Simulation summary

Task: estimate the PET-OMat-S (machine-learned potential) result for Pt3Rh2CuAl6 in Cmmm, #65.
Answer: G_VRH 55.94 GPa, E_VRH 151.5 GPa, Poisson's ratio (Voigt–Reuss–Hill average) 0.354, longitudinal acoustic velocity (polycrystalline average) 4.979 km s⁻¹, aggregate shear-wave velocity VS 2.369 km s⁻¹ and elastic Debye temperature θD 328.3 K

Task: estimate the vdW-DF2 result for MgP2O6 in P-31m, #162 (on the lattice of MgAs2O6).
Answer: G_VRH 56.78 GPa, E_VRH 133.2 GPa, elastic tensor component C11 199.5 GPa, elastic tensor component C12 59.86 GPa and elastic tensor component C13 -3.02 GPa